First-principles data

Calculations on the reaction TiCpCl3(g) + 7/2 SiH4(g) → TiSi2(s) + 3/2 SiCl2(g) + 5/2 C2H2(g) + 7 H2(g) with CCSD(T) with measured sublimation enthalpies and rev-vdW-DF2's formation energy of the solid yield a ΔH_rxn(298 K) of 6.84 eV.
With CCSD(T) with measured sublimation enthalpies, we obtain for the reaction 1/2 [Cu(Me-amd)]2(g) + 3/2 N2O(g) → Cu(s) + CH3NC(CH3)NCO(g) + H2(g) + 3/2 N2(g) + 1/2 H2O(g) (Me-amd: N,N'-dimethylacetamidinate) a ΔH_rxn(298 K) of -3.47 eV.
With ωB97M-V with measured sublimation enthalpies, we obtain for the reaction Rh(hfac)(CO)2(g) + 9/4 N2H4(g) → Rh(s) + CO2(g) + 4 HCN(g) + 2 CO(g) + 1/4 N2(g) + 6 HF(g) (hfac: hexafluoroacetylacetonate) (remark: this method missed its lab check) a ΔH_rxn(298 K) of -0.13 eV.
With CCSD(T) with measured sublimation enthalpies and rev-vdW-DF2's formation energy of the solid, we obtain for the reaction 5 TiCl4(g) + 13 SiH3CH3(g) → Ti5Si3(s) + 10 SiCl2(g) + 13 H2(g) + 13 CH4(g) a ΔH_rxn(298 K) of 11.27 eV.
Calculations on the reaction Ni(tmeda)Cl2(g) + CH3CH(CH3)OH(g) → Ni(s) + tmeda(g) + CH3C(CH3)O(g) + 2 HCl(g) (tmeda: tetramethylethylenediamine) with ωB97M-V with measured sublimation enthalpies (remark: this method missed its lab check) yield a ΔH_rxn(298 K) of 1.77 eV.
With CCSD(T) with measured sublimation enthalpies, we obtain for the reaction IrCl(CO)3(g) + Zn(C2H5)2(g) → Ir(s) + Zn(C2H5)Cl(g) + 1/2 C2H4(g) + 1/2 C2H6(g) + 3 CO(g) a ΔH_rxn(298 K) of 0.33 eV.
Calculations on the reaction Mo(CH2CHCHCH2)3(g) + 3 H2(g) → Mo(s) + 6 C2H4(g) with CCSD(T) with measured sublimation enthalpies yield a ΔH_rxn(298 K) of -0.50 eV.